DFT results

At the r²SCAN level, an H atom (neighbours Ga at 1.63 Å (which has 3 O), In at 2.25 Å (4 O); nearest O at 2.75 and 2.75 Å) at an O vacancy holding one H (charge 0; as H on metal; the missing O was bonded to 2 In and 1 Ga; nearest metals In at 1.7 Å, In at 2.0 Å, Ga at 2.2 Å, Zn at 3.4 Å and Zn at 3.5 Å) in amorphous oxide with a metal composition of In:Ga:Zn = 1:3:2 (remark: not checked against measurements; a learned potential made the glass; this form is never the stable one in HSE06) shows an A_iso(¹H) of 149 MHz, a smallest-magnitude principal value of the ¹H hyperfine tensor of 144 MHz, an A_mid(¹H) (hyperfine principal value of intermediate magnitude) of 147 MHz and a principal hyperfine parameter A_ii of ¹H (largest in magnitude) of 156 MHz.

At the HSE06 on r²SCAN geometries level, an H atom (neighbours Ga at 1.69 Å (which has 4 O), Ga at 1.93 Å (3 O), Ga at 2.06 Å (3 O); nearest O at 2.42 and 2.46 Å) at an O vacancy holding one H (charge 0; as H on metal; the missing O was bonded to 3 Ga; nearest metals Ga at 1.6 Å, Ga at 1.8 Å, Ga at 2.0 Å, Ga at 3.2 Å and Ga at 3.4 Å) in amorphous Ga2O3 (remark: not checked against measurements; a learned potential made the glass; this form is never the stable one in HSE06) shows an A_iso(¹H) of 136 MHz, a smallest-magnitude principal value of the ¹H hyperfine tensor of 121 MHz, an A_mid(¹H) (hyperfine principal value of intermediate magnitude) of 124 MHz and a principal hyperfine parameter A_ii of ¹H (largest in magnitude) of 162 MHz.

At the r²SCAN level, an H that isn't a hydroxyl's at an O vacancy holding one H (charge 0; with one electron trapped on metals) in amorphous InGaZnO4 (remark: not checked against measurements; a learned potential made the glass; such forms are almost never the stable ones; most sites may ionize in a larger cell; some sites aren't minima in HSE06; some sites ionize in HSE06) shows a mean ¹H Fermi contact hyperfine coupling across 16 sites of 63 MHz, a min a_iso(¹H) over 16 sites of 4 MHz, a maximum isotropic ¹H hyperfine coupling constant over 16 sites of 278 MHz, a standard deviation (1σ) of the ¹H isotropic hyperfine coupling constant over 16 sites of 75 MHz, an isotropic ¹H hyperfine coupling (mean over the 4 sites where it's bonded to 1 Ga) of 102 MHz and an isotropic ¹H hyperfine coupling (mean over the 3 sites where it's bonded to 1 Ga and 1 Zn) of 49 MHz.

At the r²SCAN level, an H atom (neighbours Ga at 1.73 Å (which has 3 O), Zn at 1.73 Å (4 O); nearest O at 2.61 and 2.62 Å) at an O vacancy holding one H (charge 0; as H on metal; the missing O was bonded to 2 Ga and 1 Zn; nearest metals Ga at 1.8 Å, Zn at 2.0 Å, Ga at 2.4 Å, Zn at 2.5 Å and Zn at 3.1 Å) in amorphous oxide with a metal composition of In:Ga:Zn = 1:3:6 (remark: not checked against measurements; a learned potential made the glass; it may ionize in a larger cell; this form is never the stable one in HSE06) shows an A_iso(¹H) of 164 MHz, a smallest-magnitude principal value of the ¹H hyperfine tensor of 159 MHz, an A_mid(¹H) (hyperfine principal value of intermediate magnitude) of 160 MHz and a principal hyperfine parameter A_ii of ¹H (largest in magnitude) of 173 MHz.

At the LAK on r²SCAN geometries level, an H atom (neighbours Zn at 1.62 Å (which has 4 O), Zn at 1.69 Å (3 O); nearest O at 2.20 and 2.65 Å) at interstitial H (charge 0; as H on metal; nearest metals Zn at 1.6 Å, Zn at 1.7 Å, Ga at 2.6 Å, Zn at 2.7 Å and Zn at 2.9 Å) in non-crystalline Ga-Zn oxide of metal composition Ga:Zn = 1:2 (remark: a learned potential made the glass; the structure isn't a minimum in HSE06; this form is never the stable one in HSE06) shows an A_iso(¹H) of 275 MHz, a smallest-magnitude principal value of the ¹H hyperfine tensor of 274 MHz, an A_mid(¹H) (hyperfine principal value of intermediate magnitude) of 275 MHz and a principal hyperfine parameter A_ii of ¹H (largest in magnitude) of 278 MHz.

At the LAK on r²SCAN geometries level, an H that isn't a hydroxyl's at interstitial H (charge 0; with a neutral H atom or a hole on O) in amorphous oxide with a metal composition of In:Ga:Zn = 1:1:2 (remark: a learned potential made the glass; such forms are almost never the stable ones; some sites aren't minima in HSE06; most sites ionize in HSE06) shows a mean ¹H Fermi contact hyperfine coupling across 10 sites of 747 MHz, a min a_iso(¹H) over 10 sites of 231 MHz, a maximum isotropic ¹H hyperfine coupling constant over 10 sites of 1081 MHz, a standard deviation (1σ) of the ¹H isotropic hyperfine coupling constant over 10 sites of 240 MHz, an isotropic ¹H hyperfine coupling (mean over the 3 sites where it's bonded to 1 Zn) of 1006 MHz and an isotropic ¹H hyperfine coupling (mean over the 4 sites where it's bonded to 2 Zn) of 688 MHz.

According to HSE06 on r²SCAN geometries, an H atom (neighbours Zn at 1.64 Å (which has 3 O), In at 2.10 Å (4 O); nearest O at 2.50 and 2.54 Å) with the most spin in its sphere at an O vacancy holding two H (charge +1; as two H on metals; the missing O was bonded to 1 In and 3 Zn; nearest metals Zn at 1.7 Å, In at 1.9 Å, Zn at 2.2 Å, Zn at 2.7 Å and In at 3.2 Å) in non-crystalline In-Zn oxide of metal composition In:Zn = 1:2 (remark: a learned potential made the glass; this form is never the stable one in HSE06) has an A_iso(¹H) of 618 MHz, a smallest-magnitude principal value of the ¹H hyperfine tensor of 617 MHz, an A_mid(¹H) (hyperfine principal value of intermediate magnitude) of 618 MHz and a principal hyperfine parameter A_ii of ¹H (largest in magnitude) of 618 MHz.

According to r²SCAN, an H atom (neighbours Ga at 1.58 Å (which has 3 O); nearest O at 2.71 and 2.82 Å) at an O vacancy holding two H (charge +1; as one H on metal and a hydroxyl; the missing O was bonded to 2 In and 1 Ga; nearest metals Ga at 1.9 Å, In at 2.4 Å, In at 2.5 Å, Zn at 3.2 Å and Zn at 3.7 Å) in amorphous oxide with a metal composition of In:Ga:Zn = 5:1:6 (remark: not checked against measurements; a learned potential made the glass; this form is never the stable one in HSE06) has an A_iso(¹H) of 37.3 MHz, a smallest-magnitude principal value of the ¹H hyperfine tensor of 31.9 MHz, an A_mid(¹H) (hyperfine principal value of intermediate magnitude) of 32.9 MHz and a principal hyperfine parameter A_ii of ¹H (largest in magnitude) of 46.9 MHz.

At the LAK on r²SCAN geometries level, an H that isn't a hydroxyl's at an O vacancy holding one H (charge 0; with one electron trapped on metals) in non-crystalline In-Ga oxide of metal composition In:Ga = 1:5 (remark: not checked against measurements; a learned potential made the glass; such forms are almost never the stable ones; some sites may ionize in a larger cell; some sites aren't minima in HSE06) shows a mean ¹H Fermi contact hyperfine coupling across 13 sites of 45 MHz, a min a_iso(¹H) over 13 sites of 6 MHz, a maximum isotropic ¹H hyperfine coupling constant over 13 sites of 159 MHz, a standard deviation (1σ) of the ¹H isotropic hyperfine coupling constant over 13 sites of 46 MHz, an isotropic ¹H hyperfine coupling (mean over the 7 sites where it's bonded to 2 Ga) of 21 MHz and an isotropic ¹H hyperfine coupling (mean over the 4 sites where it's bonded to 1 In and 1 Ga) of 75 MHz.

At the r²SCAN level, an H atom (neighbours Ga at 1.70 Å (which has 4 O), Zn at 1.81 Å (3 O); nearest O at 2.53 and 2.58 Å) at an O vacancy holding one H (charge 0; as H on metal; the missing O was bonded to 2 Ga and 1 Zn; nearest metals Ga at 1.8 Å, Ga at 2.0 Å, Zn at 2.1 Å, Ga at 2.9 Å and Ga at 3.6 Å) in amorphous In-Ga-Zn oxide (In:Ga:Zn = 1:4:1) (remark: not checked against measurements; a learned potential made the glass; it may ionize in a larger cell; this form is never the stable one in HSE06) shows an A_iso(¹H) of 111 MHz, a smallest-magnitude principal value of the ¹H hyperfine tensor of 107 MHz, an A_mid(¹H) (hyperfine principal value of intermediate magnitude) of 109 MHz and a principal hyperfine parameter A_ii of ¹H (largest in magnitude) of 117 MHz.

At the HSE06 on r²SCAN geometries level, an H atom (neighbours Zn at 1.65 Å (which has 3 O), Zn at 1.68 Å (3 O); nearest O at 2.71 and 2.74 Å) at an O vacancy holding two H (charge +1; as two H on metals; the missing O was bonded to 4 Zn; nearest metals Zn at 1.8 Å, Zn at 1.9 Å, Zn at 2.3 Å, Zn at 2.4 Å and Zn at 3.1 Å) in non-crystalline In-Zn oxide of metal composition In:Zn = 1:5 (remark: a learned potential made the glass; the structure isn't a minimum in HSE06; this form is never the stable one in HSE06) shows an A_iso(¹H) of 3.4 MHz, a smallest-magnitude principal value of the ¹H hyperfine tensor of 1.3 MHz, an A_mid(¹H) (hyperfine principal value of intermediate magnitude) of 2.6 MHz and a principal hyperfine parameter A_ii of ¹H (largest in magnitude) of 6.2 MHz.

According to LAK on r²SCAN geometries, an H that isn't a hydroxyl's at interstitial H (charge 0; with a neutral H atom or a hole on O) in amorphous oxide with a metal composition of In:Ga:Zn = 3:1:2 (remark: a learned potential made the glass; such forms are almost never the stable ones; most sites ionize in HSE06) has a mean ¹H Fermi contact hyperfine coupling across 9 sites of 777 MHz, a min a_iso(¹H) over 9 sites of 312 MHz, a maximum isotropic ¹H hyperfine coupling constant over 9 sites of 1298 MHz, a standard deviation (1σ) of the ¹H isotropic hyperfine coupling constant over 9 sites of 319 MHz, an isotropic ¹H hyperfine coupling (mean over the 3 sites where it's bonded to 1 In and 1 Zn) of 661 MHz and an isotropic ¹H hyperfine coupling (mean over the 3 sites where it's bonded to 2 Zn) of 655 MHz.

According to LAK on r²SCAN geometries, an H atom (neighbours Zn at 1.70 Å (which has 4 O); nearest O at 2.33 and 2.47 Å) with the most spin in its sphere at interstitial H (charge 0; as H on metal; nearest metals Zn at 1.7 Å, Ga at 2.5 Å, Ga at 2.8 Å, Ga at 2.9 Å and In at 2.9 Å) in amorphous In-Ga-Zn oxide (In:Ga:Zn = 1:2:1) (remark: a learned potential made the glass; this form is never the stable one in HSE06) has an A_iso(¹H) of 1004 MHz, a smallest-magnitude principal value of the ¹H hyperfine tensor of 1002 MHz, an A_mid(¹H) (hyperfine principal value of intermediate magnitude) of 1005 MHz and a principal hyperfine parameter A_ii of ¹H (largest in magnitude) of 1006 MHz.

At the r²SCAN level, an H atom (neighbours Zn at 1.73 Å (which has 4 O); nearest O at 2.36 and 2.38 Å) with the most spin in its sphere at interstitial H (charge 0; as H on metal; nearest metals Zn at 1.7 Å, In at 2.5 Å, Ga at 2.6 Å, In at 2.7 Å and In at 2.7 Å) in amorphous oxide with a metal composition of In:Ga:Zn = 2:1:1 (remark: a learned potential made the glass; this form is never the stable one in HSE06) shows an A_iso(¹H) of 836 MHz, a smallest-magnitude principal value of the ¹H hyperfine tensor of 834 MHz, an A_mid(¹H) (hyperfine principal value of intermediate magnitude) of 836 MHz and a principal hyperfine parameter A_ii of ¹H (largest in magnitude) of 837 MHz.

According to r²SCAN, an H atom (neighbours Zn at 1.60 Å (which has 3 O), Zn at 1.86 Å (4 O); nearest O at 2.54 and 2.59 Å) at an O vacancy holding one H (charge 0; as H on metal; the missing O was bonded to 4 Zn; nearest metals Zn at 1.9 Å, Zn at 1.9 Å, Zn at 1.9 Å, Zn at 2.7 Å and Zn at 2.9 Å) in non-crystalline Ga-Zn oxide of metal composition Ga:Zn = 1:5 (remark: not checked against measurements; a learned potential made the glass; it may ionize in a larger cell; this form is never the stable one in HSE06) has an A_iso(¹H) of 88 MHz, a smallest-magnitude principal value of the ¹H hyperfine tensor of 83.7 MHz, an A_mid(¹H) (hyperfine principal value of intermediate magnitude) of 84.2 MHz and a principal hyperfine parameter A_ii of ¹H (largest in magnitude) of 96.0 MHz.

According to r²SCAN, an H atom (neighbours Zn at 1.73 Å (which has 4 O), Zn at 2.00 Å (4 O); nearest O at 2.56 and 2.62 Å) with the most spin in its sphere at interstitial H (charge 0; as H on metal; nearest metals Zn at 1.7 Å, Zn at 2.0 Å, Ga at 3.0 Å, Ga at 3.1 Å and Ga at 3.1 Å) in amorphous Ga-Zn oxide (Ga:Zn = 1:1) (remark: a learned potential made the glass; this form is never the stable one in HSE06) has an A_iso(¹H) of 772 MHz, a smallest-magnitude principal value of the ¹H hyperfine tensor of 770 MHz, an A_mid(¹H) (hyperfine principal value of intermediate magnitude) of 772 MHz and a principal hyperfine parameter A_ii of ¹H (largest in magnitude) of 773 MHz.

At the r²SCAN level, an H atom (neighbours In at 1.93 Å (which has 5 O), In at 2.00 Å (5 O); nearest O at 2.54 and 2.59 Å) at an O vacancy holding one H (charge 0; as H on metal; the missing O was bonded to 3 In and 1 Zn; nearest metals In at 2.0 Å, In at 2.1 Å, Zn at 2.4 Å, Zn at 3.2 Å and Zn at 3.2 Å) in amorphous oxide with a metal composition of In:Ga:Zn = 2:1:3 (remark: not checked against measurements; a learned potential made the glass; it may ionize in a larger cell; this form is never the stable one in HSE06) shows an A_iso(¹H) of 17.2 MHz, a smallest-magnitude principal value of the ¹H hyperfine tensor of 16.5 MHz, an A_mid(¹H) (hyperfine principal value of intermediate magnitude) of 16.6 MHz and a principal hyperfine parameter A_ii of ¹H (largest in magnitude) of 18.5 MHz.

According to r²SCAN, an H atom (neighbours Zn at 1.85 Å (which has 4 O), Zn at 1.98 Å (4 O), In at 2.35 Å (5 O); nearest O at 2.22 and 2.36 Å) with the most spin in its sphere at interstitial H (charge 0; as H on metal; nearest metals Zn at 1.8 Å, Zn at 2.0 Å, In at 2.3 Å, In at 3.0 Å and Zn at 3.1 Å) in amorphous In-Zn oxide (In:Zn = 1:3) (remark: a learned potential made the glass; the structure isn't a minimum in HSE06; this form is never the stable one in HSE06) has an A_iso(¹H) of 854 MHz, a smallest-magnitude principal value of the ¹H hyperfine tensor of 850 MHz, an A_mid(¹H) (hyperfine principal value of intermediate magnitude) of 854 MHz and a principal hyperfine parameter A_ii of ¹H (largest in magnitude) of 858 MHz.

At the r²SCAN level, an H atom (neighbours Ga at 2.04 Å (which has 4 O), Ga at 2.14 Å (4 O); nearest O at 2.00 and 2.09 Å) with the most spin in its sphere at interstitial H (charge 0; as H on metal; nearest metals Ga at 2.0 Å, Ga at 2.1 Å, Ga at 2.3 Å, Ga at 2.5 Å and Ga at 3.0 Å) in non-crystalline Ga-Zn oxide of metal composition Ga:Zn = 5:1 (remark: a learned potential made the glass; this form is never the stable one in HSE06) shows an A_iso(¹H) of 1120 MHz, a smallest-magnitude principal value of the ¹H hyperfine tensor of 1113 MHz, an A_mid(¹H) (hyperfine principal value of intermediate magnitude) of 1120 MHz and a principal hyperfine parameter A_ii of ¹H (largest in magnitude) of 1128 MHz.

According to LAK on r²SCAN geometries, an H atom (neighbours In at 1.78 Å (which has 5 O); nearest O at 2.70 and 2.72 Å) at an O vacancy holding one H (charge 0; as H on metal; the missing O was bonded to 2 In, 1 Ga and 1 Zn; nearest metals Zn at 2.0 Å, In at 2.3 Å, In at 2.3 Å, Ga at 2.3 Å and Ga at 3.3 Å) in amorphous oxide with a metal composition of In:Ga:Zn = 4:1:1 (remark: not checked against measurements; a learned potential made the glass; it may ionize in a larger cell; this form is never the stable one in HSE06) has an A_iso(¹H) of 21.7 MHz, a smallest-magnitude principal value of the ¹H hyperfine tensor of 20.8 MHz, an A_mid(¹H) (hyperfine principal value of intermediate magnitude) of 21.1 MHz and a principal hyperfine parameter A_ii of ¹H (largest in magnitude) of 23.3 MHz.

At the LAK on r²SCAN geometries level, an H atom (neighbours Zn at 1.79 Å (which has 3 O), In at 1.96 Å (4 O), In at 2.42 Å (5 O); nearest O at 2.84 and 2.85 Å) at an O vacancy holding two H (charge +1; as two H on metals; the missing O was bonded to 3 In and 1 Zn; nearest metals In at 2.0 Å, Zn at 2.1 Å, In at 2.3 Å, In at 2.5 Å and Zn at 3.6 Å) in amorphous In-Ga-Zn oxide (In:Ga:Zn = 2:1:2) (remark: a learned potential made the glass; the structure isn't a minimum in HSE06; this form is never the stable one in HSE06) shows an A_iso(¹H) of 78.5 MHz, a smallest-magnitude principal value of the ¹H hyperfine tensor of 76.3 MHz, an A_mid(¹H) (hyperfine principal value of intermediate magnitude) of 76.8 MHz and a principal hyperfine parameter A_ii of ¹H (largest in magnitude) of 82.4 MHz.